Simulation summary

DFT-r2SCAN predicts that NbAlMg2O6 (space group Fm-3m) has a theoretical band gap of 2.49 eV. DFT-PBEsol gives GaInAg2Se4 (space group I-42m) an elastic constant C44 of 22.04 GPa, a ν (Hill average) of 0.371, a v_L (polycrystal) of 3.693 km s⁻¹, a speed of sound (shear waves, polycrystal) of 1.671 km s⁻¹ and a Debye temperature Θ_D from the average sound velocity of 189.9 K. DFT-PBEsol predicts that GaFe2Mn (space group Fm-3m) (at the lattice parameters of MnFe2Si) has a lowest zone-center optical phonon frequency (negative if imaginary) of 252.3 cm-1. DFT-HSE06 predicts that Ta2VN3 (space group R32) has a B_0 of 369 GPa. DFT-HSE06 gives NiLa2N2 (space group I4/mmm) a G_VRH of 56.55 GPa, a Young's modulus (Voigt–Reuss–Hill average) of 145.9 GPa, an elastic constant C11 of 208.0 GPa, an elastic constant C12 of 67.36 GPa, an elastic constant C13 of 61.37 GPa and an elastic constant C33 of 249.0 GPa. DFT-HSE06 predicts that CoAgSe2 (space group I-42d) has a theoretical band gap of 0.00 eV. MACE-MPA-0 (machine-learned potential) gives ZnRh2Co (space group P4/mmm) a B_0 of 187 GPa. GAM gives MgZnGe (space group F-43m) a Debye temperature Θ_D from the average sound velocity of 246.4 K.